Computed values

AM05 gives Ti2NbTe4 in C2/m an electronic density of states near the Fermi level (within about 0.2 eV) of 0.916 states/eV per atom and a largest single-site spin moment (m_max) of 0.000 μ_B.

GGA-PBEsol gives Ag5Sn3 in C2/m an electronic density of states near the Fermi level (within about 0.2 eV) of 0.322 states/eV per atom.

GGA-PBEsol predicts that SnReS4 in C2/m has an electronic density of states near the Fermi level (within about 0.2 eV) of 0.668 states/eV per atom, a spin polarization P close to the Fermi level of 43.06 % and a largest single-site spin moment (m_max) of 1.009 μ_B.

r²SCAN predicts that AuPd2InSn4 in P-3m1 (fixed AuCu2InSn4 cell) has an electronic density of states near the Fermi level (within about 0.2 eV) of 0.362 states/eV per atom.

vdW-DF3-opt2 predicts that SbAl4PAs4 in R3m has an electronic density of states near the Fermi level (within about 0.2 eV) of 0.344 states/eV per atom.

rev-vdW-DF2 predicts that YCuSi in P63/mmc has an electronic density of states near the Fermi level (within about 0.2 eV) of 0.426 states/eV per atom.

WC predicts that Sc4PdAg3 in P4/mmm has an electronic density of states near the Fermi level (within about 0.2 eV) of 0.845 states/eV per atom.

rev-vdW-DF2 predicts that PbPd6Bi in P4/mmm (remark: doubtful) has an electronic density of states near the Fermi level (within about 0.2 eV) of 0.511 states/eV per atom.

GGA-PBEsol predicts that FeIr2Ge in Fm-3m has an electronic density of states near the Fermi level (within about 0.2 eV) of 1.377 states/eV per atom, a ⟨vF⟩ of 2.002 10⁵ m/s, a spin polarization P close to the Fermi level of -65.75 % and a largest single-site spin moment (m_max) of 2.795 μ_B.

GGA-PBEsol gives VTi2Si2C5 in P3m1 (ε_biax = -1.5% in the (11-20) plane) an electronic density of states near the Fermi level (within about 0.2 eV) of 0.520 states/eV per atom, a largest single-site spin moment (m_max) of 0.000 μ_B, an energy relative to the unstrained structure of 5.156 meV per atom and an average of the two in-plane principal stresses (tension taken as positive) of -4.806 GPa.

GGA-PBEsol predicts that Ti4Mn3Rh in P4/mmm (uniaxially strained by -3% along [110]) has an electronic density of states near the Fermi level (within about 0.2 eV) of 0.821 states/eV per atom, an energy relative to the unstrained structure of 7.109 meV per atom and a uniaxial normal stress (compression negative) of -5.782 GPa.

r²SCAN gives NbPtSe2Te2 in P-3m1 an electronic density of states near the Fermi level (within about 0.2 eV) of 0.399 states/eV per atom.

SCAN gives Sc6FeSe2 in P-62m an electronic density of states near the Fermi level (within about 0.2 eV) of 1.008 states/eV per atom.

r²SCAN gives MgTaCo2 in Fm-3m an electronic density of states near the Fermi level (within about 0.2 eV) of 0.347 states/eV per atom, a ⟨vF⟩ of 4.441 10⁵ m/s, a spin polarization P close to the Fermi level of 91.17 %, a Hill shear modulus of 97.52 GPa, an aggregate Young's modulus Y (VRH) of 246.2 GPa and an elastic constant C11 of 280.8 GPa.

GGA-PBEsol predicts that NiIr5 in Cmmm ((001) biaxial strain, ε∥ = +2%, ε⊥ = 0) has an electronic density of states near the Fermi level (within about 0.2 eV) of 1.310 states/eV per atom, an energy relative to the unstrained structure of 24.97 meV per atom and an average of the two in-plane principal stresses (tension taken as positive) of 14.26 GPa.

v2-sregTM predicts that Ta3Pd2 in I4/mmm (+1.5% biaxial strain in the (100) plane) has an electronic density of states near the Fermi level (within about 0.2 eV) of 0.698 states/eV per atom.